First-principles data

crystal & system & functional & remark & result \\
\hline
Sr-site-substituted SrTiO$_3$ in the perovskite structure (6 Pb per 8 f.u.) & one stress-free SQS supercell, P4mm symmetry, a$_{pc}$ ≤ b$_{pc}$ ≤ c$_{pc}$ & DFT (PBEsol) & not checked against measurements; the cell is polar, so this may be a frozen ferroelectric's response; omits the quantum motion that keeps real SrTiO3 non-polar; includes local shifts around the defects & ionic dipole moment per unit volume from formal charges 48.8 μC cm⁻² \\
amorphous SiO$_2$ slab bearing 4.1 OH per square nanometer of surface & band of the skeletal bend at CH bonded to two C and Hf (mixed with the skeletal bend at Hf bonded to five C, N and two O; bend of CH bonded to two C and Hf; 2 modes per cell) at the reacting site before the step O-H* + (O)2Hf(C5H5)(NMe2)* → (O)3Hf(C5H5)* + HNMe2 (earlier: HfCp(NMe2)3 binds at O-H and loses NMe2 as HNMe2, then the grafted group loses NMe2 as HNMe2 to another O-H), 1.5 nm² surface cell & DFT (PBEsol) & not checked against measurements; one small patch, and a learned potential made the glass; rough, from few k-points & sum of the two in-plane components of the infrared intensity per cell 1.8 km/mol \\
amorphous ternary oxide containing indium and zinc in a mole ratio of 5 to 1 & H atom (neighbours Zn at 1.73 Å (which has 3 O), In at 2.13 Å (5 O), In at 2.28 Å (4 O); nearest O at 2.69 and 2.83 Å) at an O vacancy holding one H (charge +1; as H on metal; the missing O was bonded to 2 In and 2 Zn; nearest metals Zn at 1.9 Å, In at 2.2 Å, In at 2.3 Å, Zn at 2.7 Å and In at 3.8 Å) & LAK on r2SCAN geometries & such values missed their lab check, which had only other elements; a learned potential made the glass & quadrupolar coupling C_Q(²H) 0.033 MHz; asymmetry η$_Q$ of the quadrupole coupling tensor 0.66 \\
MoSSe/MoSSe bilayer (AbA BcB, bottom layer S-Mo-Se, top layer Se-Mo-S, both read upward) & +2% in-plane biaxial strain, sites labeled bottom to top, uppercase for anions and lowercase for cations & r2SCAN+rVV10 & not checked against measurements & electron transfer from the bottom layer to the top layer 1.30 ×10¹² cm⁻² \\